When an ordered monolayer of the amine C6H7N (R-NH2 → RNH2*, R = phenyl) on pristine (111) facet of Pt (molecular coverage 5 nm⁻², 2 per periodic cell) is calculated with optB88-vdW on rev-vdW-DF2 geometries (remark: not checked against measurements; not every molecule is bonded to the surface), the average reaction energy per adsorbate (uncoated surface and gas as reference, negative = favourable) is -1.19 eV.
When an ordered monolayer of the phosphonic acid C18H39O3P (R-PO(OH)2 → RPO3H* + H*, R = octadecyl, H* on a surface anion) on clean GaN(10-10) (molecular coverage 2.43 nm⁻², 2 per periodic cell) is calculated with BEEF-vdW on rev-vdW-DF2 geometries (remark: not checked against measurements; protons moved, so the layer isn't quite the equation's product), the average reaction energy per adsorbate (uncoated surface and gas as reference, negative = favourable) is -5.99 eV.
We ran optB88-vdW on rev-vdW-DF2 geometries on an ordered monolayer of the carboxylic acid C13H26O2 (R-COOH → RCOO* + ½ H2, R = dodecyl) on pristine (110) facet of Nb (molecular coverage 3.72 nm⁻², 2 per periodic cell) (remark: not checked against measurements; a carboxylate has bent over, and binds through its carbon too) and found that its average reaction energy per adsorbate (uncoated surface and gas as reference, negative = favourable) is -4.63 eV.
When an ordered monolayer of the thiol C6H5F9S (R-SH → RS* + ½ H2, R = 1H,1H,2H,2H-perfluorohexyl) on pristine (100) facet of Cu (molecular coverage 3.16 nm⁻², 1 per periodic cell) is calculated with r2SCAN+rVV10 on rev-vdW-DF2 geometries (remark: not checked against measurements; without the metal adatoms that real thiolates bind), the average reaction energy per adsorbate (uncoated surface and gas as reference, negative = favourable) is -2.25 eV.
When an ordered monolayer of the amine C6H7N (R-NH2 → RNH2*, R = phenyl) on clean wurtzite ZnO(10-10) (molecular coverage 3.98 nm⁻², 2 per periodic cell) is calculated with r2SCAN+rVV10 on rev-vdW-DF2 geometries (remark: not checked against measurements), the average reaction energy per adsorbate (uncoated surface and gas as reference, negative = favourable) is -1.69 eV.
We ran r2SCAN+rVV10 on rev-vdW-DF2 geometries on an ordered monolayer of the phosphonic acid C11H25O3P (R-PO(OH)2 → RPO3H* + ½ H2, R = undecyl) on clean NiAl(110) (molecular coverage 3.46 nm⁻², 2 per periodic cell) (remark: not checked against measurements) and found that its average reaction energy per adsorbate (uncoated surface and gas as reference, negative = favourable) is -3.11 eV and its work function of the bare surface is 4.87 eV.
We ran r2SCAN+rVV10 on rev-vdW-DF2 geometries on an ordered monolayer of the carboxylic acid C13H26O2 (R-COOH → RCOO* + H*, R = dodecyl, H* on a surface anion) on pristine (0001) surface of hexagonal La<sub>2</sub>O<sub>3</sub> (molecular coverage 3.74 nm⁻², 2 per periodic cell) (remark: not checked against measurements; includes a rearrangement of the surface) and found that its average reaction energy per adsorbate (uncoated surface and gas as reference, negative = favourable) is -3.13 eV.
When an ordered monolayer of the phosphonic acid C4H11O3P (R-PO(OH)2 → RPO3H* + H*, R = butyl, H* on a surface anion) on clean MgO(100) (molecular coverage 3.79 nm⁻², 1 per periodic cell) is calculated with rev-vdW-DF2 (remark: not checked against measurements), the average reaction energy per adsorbate (uncoated surface and gas as reference, negative = favourable) is -2.43 eV and the energy change per unit area on reaction of the gas with the uncoated surface (negative if energy is released) is -9.2 eV/nm².
We ran optB88-vdW on rev-vdW-DF2 geometries on an ordered monolayer of the thiol C12H23F3S (R-SH → RS* + ½ H2, R = 12,12,12-trifluorododecyl) on pristine (111) facet of Ni (molecular coverage 4.81 nm⁻², 1 per periodic cell) (remark: not checked against measurements) and found that its average reaction energy per adsorbate (uncoated surface and gas as reference, negative = favourable) is -3.03 eV.
When an ordered monolayer of the thiol C12H23F3S (R-SH → RS* + ½ H2, R = 12,12,12-trifluorododecyl) on pristine (111) facet of Rh (molecular coverage 4.02 nm⁻², 1 per periodic cell) is calculated with rev-vdW-DF2 (remark: not checked against measurements), the average reaction energy per adsorbate (uncoated surface and gas as reference, negative = favourable) is -3.03 eV, the energy change per unit area on reaction of the gas with the uncoated surface (negative if energy is released) is -12.2 eV/nm² and the work function of the bare surface is 5.47 eV.
When an ordered monolayer of the carboxylic acid C13H26O2 (R-COOH → RCOO* + ½ H2, R = dodecyl) on bare RuAl(110) (5.32 molecules per nm², 2 per cell) is calculated with optB88-vdW on rev-vdW-DF2 geometries (remark: not checked against measurements; r2SCAN+rVV10's magnetism here may be an artefact), the average reaction energy per adsorbate (uncoated surface and gas as reference, negative = favourable) is -2.82 eV.
When an ordered monolayer of the carboxylic acid C7H5F9O2 (R-COOH → RCOO* + ½ H2, R = 1H,1H,2H,2H-perfluorohexyl) on pristine (111) facet of Ir (molecular coverage 3.14 nm⁻², 2 per periodic cell) is calculated with BEEF-vdW on rev-vdW-DF2 geometries (remark: not checked against measurements; a thicker slab probably binds a little more strongly), the average reaction energy per adsorbate (uncoated surface and gas as reference, negative = favourable) is -0.91 eV.
When an ordered monolayer of the carboxylic acid C9H18O2 (R-COOH → RCOO* + ½ H2, R = octyl) on pristine (111) facet of Pd (molecular coverage 4.36 nm⁻², 2 per periodic cell) is calculated with optB88-vdW on rev-vdW-DF2 geometries (remark: not checked against measurements; r2SCAN+rVV10's magnetism here may be an artefact), the average reaction energy per adsorbate (uncoated surface and gas as reference, negative = favourable) is -1.25 eV.
When an ordered monolayer of the phosphonic acid C11H26NO3P (R-PO(OH)2 → RPO3H* + H*, R = 11-aminoundecyl, H* on a surface anion) on clean AlN(10-10) (molecular coverage 3.24 nm⁻², 1 per periodic cell) is calculated with BEEF-vdW on rev-vdW-DF2 geometries (remark: not checked against measurements; protons moved, so the layer isn't quite the equation's product), the average reaction energy per adsorbate (uncoated surface and gas as reference, negative = favourable) is -6.93 eV.
When an ordered monolayer of the thiol C11H25NS (R-SH → RS* + H*, R = 11-aminoundecyl, H* on a surface anion) on clean monoclinic HfO<sub>2</sub>(001) (molecular coverage 2.53 nm⁻², 2 per periodic cell) is calculated with optB88-vdW on rev-vdW-DF2 geometries (remark: not checked against measurements; the surface may rebuild to a lower form), the average reaction energy per adsorbate (uncoated surface and gas as reference, negative = favourable) is -2.75 eV.
When an ordered monolayer of the alkyne C10H18 (Si-H* + R-C≡CH → Si-CH=CHR*, R = octyl) on H–Si(110) (one H on each surface Si) (molecular coverage 4.79 nm⁻², 2 per periodic cell) is calculated with optB88-vdW on rev-vdW-DF2 geometries (remark: not checked against measurements), the average reaction energy per adsorbate (uncoated surface and gas as reference, negative = favourable) is -2.85 eV.